Calculated properties

We ran DFT (PBEsol) on Ga diffusion along the Ru(0001)/Ti-terminated TiN(111) coincidence interface (near-coincidence 16:13 cell, rotated through 13.9°, TiN layer under 0.3% and 0.3% in-plane strain) (remark: the same calculation in r2SCAN missed its lab check; an idealized interface) and found that its energy of the substitutional Ga above the most stable state of Ga there is 0.00 eV and its energy of the pair of substitutional Ga and a vacancy on Ru sites above the most stable state of Ga there is 1.56 eV.